formula & case & functional & remark & result \\
\hline
gas-phase reaction Al(CH3)Cl2 → Al(CH3)Cl + Cl & - & a collision-limit estimate on ωB97M(2)//PBE0-D3(BJ) with Lindemann falloff & not checked against measurements & upper bound on the rate constant as log10(k/s⁻¹), 300 °C, 100 Pa N2 -28.0 \\
aqueous cleavage of the In-O bond of In(OH)2(H2O)-OSi(OH)3 (a cluster model of a silicate of In) by water & 3 extra explicit H2O, pure water, hydrolysis reaction & LC-ωPBE-D3(BJ)/SMD//B3LYP-D4 & this method missed its lab check; the change with temperature is unreliable; the metal has fewer neighbors than in many solids, so may react far more easily than its film; the metal may hold too few waters; ωB97M-V's barriers on metals are below measured ones; forms with a further bridge, which can be much lower, were left out & log10(k_Eyring/s⁻¹) per bond at 80 °C in pure water 8.2; log10(k_Eyring/s⁻¹) per bond at 160 °C in pure water 8.8 \\